Computed values

crystal & symmetry & system & functional & remark & E$_f$ [eV per atom] \\
\hline
Sc$_6$TeO$_{12}$ & R$\bar{3}$ & - & LDA & doubtful: it includes the strain energy of another functional's geometry & -3.46 \\
Rb$_2$GeBr$_3$Cl$_2$I & Cm & - & PET-OMat-S (machine-learned potential) & - & -1.28 \\
Zr$_3$TiC$_2$Ga$_2$ & P3m1 & - & SOGGA11 & - & -0.93 \\
C$_2$H$_4$N$_2$Se$_2$ & P2$_1$/c & - & r2SCAN & doubtful: it includes the strain energy of another functional's geometry & 0.11 \\
Al$_2$GaC & R$\bar{3}$m & - & MACE-MPA-0 (machine-learned potential) & - & 0.02 \\
NaGaCr2O8 & C2/m & - & LAK & doubtful: it includes the strain energy of another functional's geometry & -1.89 \\
GeBiGaTe4 & - & sheet & PET-OMAD-S (machine-learned potential) & - & -0.14 \\
ZnHgCd$_2$Se$_4$ & Imm2 & - & HSE06 & - & -0.66 \\
MgEuSb & I4/mmm & - & r2SCAN & - & -0.92 \\
SrPtPb & P213 & - & vdW-DF-cx & doubtful: it includes the strain energy of another functional's geometry & -0.54 \\
AgAl5 & P-3m1 & - & HSE06 & doubtful: it includes the strain energy of another functional's geometry & -0.01 \\
AlTlPAs & Cm & - & PBEsol & - & -0.15 \\
Mo$_3$Co$_5$ & P4/mmm & - & PBEsol & not the ground state & 0.12 \\
Se$_2$I & C2/m & - & PET-OMat-S+D3(BJ) (machine-learned potential) & - & -0.12 \\
CdAlPTe & R3m & - & r2SCAN & - & -0.46 \\
Ga$_3$Ir$_3$NbTa$_2$ & Ama2 & - & PET-OMat-S (machine-learned potential) & - & -0.52 \\
Rb2K2SnBi2 & R-3m & - & PBEsol & - & -0.18 \\
SrPtO3 & Imma & - & BLYP & doubtful: it includes the strain energy of another functional's geometry & -1.70 \\
Cu$_2$SrGeS$_4$ & P3$_2$21 & - & MS0 & - & -0.85 \\
AlPd$_2$Mn$_2$Ti$_2$Ge & P$\bar{4}$m2 & - & r2SCAN & - & -0.36 \\
C$_6$H$_{10}$Cl$_4$N$_4$Pt & P$\bar{1}$ & - & r2SCAN+D3(BJ) & - & -0.27 \\
BaAl2PbO6 & R-3 & - & BLYP+D3 & doubtful: it includes the strain energy of another functional's geometry & -2.51 \\
C$_{10}$H$_6$B$_2$F$_4$N$_4$ & C2/m & - & r2SCAN+D3(BJ) & - & -0.53 \\
CoCuLaP$_2$ & I$\bar{4}$m2 & - & LDA & - & -0.90 \\
Hf7P3 & P63mc & - & LDA & doubtful: it includes the strain energy of another functional's geometry & -0.91 \\
SnGa$_4$Zn$_3$Sr$_2$ & P$\bar{4}$m2 & - & PBEsol & - & -0.37 \\
PdRuSc$_2$ & Fm$\bar{3}$m & - & r2SCAN & - & -0.82 \\
HgGeS & P3m1 & - & rev-vdW-DF2 & - & -0.21 \\
Co2Te & Cmcm & - & rVV10 & - & 0.01 \\
UPt4Cd & F-43m & - & MS1 & not the ground state & -0.56 \\
HfNiSi3 & Cmmm & - & r2SCAN & - & -0.54 \\
SnHfSr$_2$Se$_6$ & P4mm & - & r2SCAN & - & -1.27 \\